Task: estimate the HSE06 at r2SCAN's lattice result for O on P's site next to P on In's site in zinc-blende InP (space group F-43m) (charge +1, C3v symmetry) (remark: further local modes may be missing).
Answer: O–In separation averaged over 3 neighbours of the defect's oxygen atom (64-site supercell, single-k-point sampling) 2.167 Å and mean separation of the defect's phosphorus atom from 3 neighbouring phosphorus atoms in a cell of 64 lattice sites sampled at one k-point 2.268 Å

Task: estimate the rev-vdW-DF2 result for the surface reaction BH3_ads → BH2_ads + H_ads on Mo(321) with 3.6 × 10¹⁴ cm⁻² of preadsorbed N(CH3)2 (lateral cell area: 1.11 nm²) (remark: this method missed its lab check on clean surfaces' barriers; any barrier to entering the layer is left out).
Answer: saddle-point energy with respect to the gaseous reactant -2.66 eV

Task: estimate the ωB97X-D3(BJ) result for the gas-phase protolysis ScCl3 + CH3C(O)OH → Sc(CH3C(O)O)Cl2 + HCl.
Answer: length of the newly formed Sc–O bond in the first product 2.07 Å, Mayer bond index for the Sc-O bond formed in the first product 1.13, partial atomic charge (Hirshfeld) on Sc in product 1 0.65 e, distance between the newly bonded H and Cl atoms in the second product 1.28 Å and second-product Mayer bond order for the newly created H–Cl bond 0.99

Task: estimate the HSE06 result for the Si vacancy near the interface of a SiO2 layer on 4H-SiC(11-20) (0.7 Å into 4H-SiC from interface 1, site bonded to 3 C + 1 O) (remark: one site in one model; one charge is only metastable; not converged with the cell's size; this method missed its lab check; includes rebonding).
Answer: optical transition level for charge -4 → -3 above E_V of 4H-SiC 3.53 eV, relaxation energy after the vertical transition from charge -4 to -3 0.71 eV and mass-weighted structural difference between the equilibrium geometries in charge states -3 and -4 4.1 amu^½ Å

Task: estimate the rev-vdW-DF2 result for the hcp Ru(0001) / one sheet of h-BN / hcp Ru(0001) junction (stacking order bottom→top, 13:16:13 surface-cell matching, strains up to 1.4%, each layer's close-packed direction rotated by 14°, then 14°, relative to the one beneath, sheet aligned by its zigzag rows) (remark: the same calculation in r2SCAN missed its lab check; an idealized interface; a layer is distorted or partly rebuilt).
Answer: work of adhesion (between the lower Ru and the h-BN) 0.89 J/m²

Q: What does PBEsol give for the band of the scissor of CH2 bonded to C and two Ru (mixed with the antisymmetric deformation of CH3 bonded to C; one mode per cell) at the reacting site after the step ZnEt2 → ZnEt* + Et* on Ru(0001), with a quarter layer of O in hcp hollows (2×2) (A_cell = 1.0 nm²) (remark: not checked against measurements; the product may have lower forms)?
A: The surface-normal component of the infrared intensity per cell is 3.6 km/mol.

Task: estimate the PBEsol on rescaled r2SCAN geometries result for a freestanding 1.74 nm (110) film of TaC (space group Fm-3m) (number of atomic layers N = 11) (remark: this method missed its lab check on elements' work functions).
Answer: Φ 4.12 eV

Task: estimate the PBEsol on rescaled r2SCAN geometries result for the iodine interstitial in RuSi (space group Pm-3m) (energetically most favorable site, I from gaseous I2 dislodges Si and takes its place, 8 Ru and 7 Si around I, host Si moved off regular sites) (remark: not checked against measurements; the small cell strains the interstitial, raising its energy).
Answer: solution energy without ZPE correction 11.51 eV and zero-point-corrected dissolution energy (zero-point term from r²SCAN) 11.53 eV

Q: What does r2SCAN give for an O atom (bonded to 2 In and 2 Zn; 2.41 Å from the defect) at an O vacancy with one H 2.8 Å away (charge -1; as H on metal; the missing O was bonded to 3 In; the metals nearest to the vacant site are In at 1.6 Å, In at 1.8 Å, In at 2.3 Å, In at 3.2 Å and Ga at 3.6 Å) in amorphous In-Ga-Zn oxide (In:Ga:Zn = 3:1:1) (remark: such values missed their lab check; a learned potential made the glass; it may ionize in a larger cell; metals trap two of the electrons, and in HSE06 such forms are almost never as stable as charge +1; the sign means little, as η is near 1)?
A: The nuclear quadrupole coupling constant C_Q of ¹⁷O is 2.44 MHz and the asymmetry parameter η of the electric field gradient tensor is 0.90.

Q: What does LAK on r2SCAN geometries give for a Ga atom (bonded to 4 O at 1.84 to 1.89 Å) (the lower in coupling of 2 such) in Ga-Zn-O in the amorphous phase (Ga:Zn at. ratio 1:1) (quenched structure 4, no defects) (remark: such values missed their lab check; a learned potential made the glass)?
A: The ⁷¹Ga quadrupolar coupling constant C_Q is -10.2 MHz.

Q: What does r2SCAN+rVV10 give for a single C atom on free-standing single-layer 1H-MoS2 with a monovacancy in the upper S plane (remark: barely checked against measurements; a lower site may be missing)?
A: The energy released on binding the free atom at its most stable site is 6.79 eV.

Task: estimate the LAK on r2SCAN geometries result for an O atom (of a hydroxyl; neighbours Ga at 1.89 Å (which has 5 O), Zn at 1.95 Å (4 O); H at 0.985 Å; 0.99 Å from the defect) at interstitial H (charge -1; as a hydroxyl; nearest metals Zn at 2.4 Å, Zn at 2.5 Å, Ga at 2.5 Å, In at 2.8 Å and Ga at 3.0 Å) in amorphous phase of In-Ga-Zn-O with 2:1:3 cation stoichiometry (remark: such values missed their lab check; a learned potential made the glass; metals trap two of the electrons, and in HSE06 such forms are almost never as stable as charge +1; includes a lasting rearrangement of the glass).
Answer: nuclear quadrupole coupling constant C_Q of ¹⁷O 5.72 MHz and asymmetry parameter η of the electric field gradient tensor 0.89

Q: What does HSE06 give for Rh on Hf's site in HfZrO4 (space group P21) (an ordered alloy, with the pure elements as reservoirs) (remark: a hybrid suits this metal reservoir poorly; not checked against measurements)?
A: The ΔH_f (E_F = E_VBM + E_g/2) is 8.90 eV, the energetically most favorable charge state, Fermi level halfway between VBM and CBM is -1 e, the ΔE_f(q = +2) with the Fermi energy at the VBM is 8.26 eV, the ΔE_f(q = +1) with the Fermi energy at the VBM is 8.72 eV, the ΔE_f(q = 0) with the Fermi energy at the VBM is 9.86 eV and the ΔE_f(q = -1) with the Fermi energy at the VBM is 11.77 eV.

Q: What does HSE06 (partly with r2SCAN force constants) + T-matrix and Boltzmann transport give for lanthanum on the beryllium site in α-BeO (1×10²⁰ cm⁻³ of defects in the +1 charge state, neglecting phonon-carrier scattering) (remark: the same calculation in r2SCAN missed its lab check on dopants that give free carriers; the defect's scattering is probably a little low)?
A: The average inverse phonon lifetime due to defects at 3 THz is 440 ns⁻¹, the average inverse phonon lifetime due to defects at 4 THz is 220 ns⁻¹, the average inverse phonon lifetime due to defects at 6 THz is 68 ns⁻¹, the average inverse phonon lifetime due to defects at 8 THz is 89 ns⁻¹, the average inverse phonon lifetime due to defects at 12 THz is 160 ns⁻¹ and the average inverse phonon lifetime due to defects at 16 THz is 190 ns⁻¹.

Q: What does r2SCAN give for a pair made of magnesium on the silicon site and carbon on the nitrogen site in β-Si3N4 (lowest-energy configuration for each charge state) (remark: not checked against measurements)?
A: The (0/-) acceptor level above the valence band is 1.06 eV, the pressure coefficient of the (0/-1) charge transition level with respect to the valence band edge is 2 meV/GPa and the d(E_C − E_T)/dp, 0/-1 level is 13 meV/GPa.

Q: What does rev-vdW-DF2 give for Hf(NH)F* dissociation into HfF* and NH* on the Hf/N-terminated HfN(100) surface (remark: this method puts whole depositions too far uphill)?
A: The reaction energy with each species adsorbed separately is 2.40 eV.